Simulation summary

According to r2SCAN+rVV10, Bi3InSn2Se8 [C2/m] has a mean Bader charge (Bi) of 1.13 e, a mean Bader charge (In) of 1.24 e, a mean Bader charge (Sn) of 0.94 e and a mean Bader charge (Se) of -0.81 e.
According to DFT (r2SCAN), Pt3Zn7 [#12] has a mean Bader charge (Pt) of -0.97 e and a mean Bader charge (Zn) of 0.42 e.
According to DFT (r2SCAN), FrPtTl [#12] has a mean Bader charge (Fr) of 0.70 e, a mean Bader charge (Pt) of -0.81 e and a mean Bader charge (Tl) of 0.12 e.
According to r2SCAN+rVV10, Ba2NiP2 [#12] has a mean Bader charge (Ba) of 1.24 e, a mean Bader charge (Ni) of -0.15 e and a mean Bader charge (P) of -1.17 e.
At the r2SCAN+rVV10 level, KAg3Cl4 [I-42m] shows a mean Bader charge (K) of 0.85 e, a mean Bader charge (Ag) of 0.57 e and a mean Bader charge (Cl) of -0.64 e.
According to r2SCAN+rVV10, C8H12ClN3O3S [P21] has a mean Bader charge (C) of 0.67 e, a mean Bader charge (H) of 0.24 e, a mean Bader charge (O) of -1.18 e, a mean Bader charge (N) of -1.32 e, a mean Bader charge (S) of 0.03 e and a mean Bader charge (Cl) of -0.78 e.
At the DFT (r2SCAN) level, CaPtSi2 [Cmcm] shows a mean Bader charge (Ca) of 1.41 e, a mean Bader charge (Pt) of -2.07 e and a mean Bader charge (Si) of 0.33 e.
At the DFT (r2SCAN) level, K2S3O6 [Pnma] shows a mean Bader charge (K) of 0.91 e, a mean Bader charge (S) of 2.19 e and a mean Bader charge (O) of -1.39 e.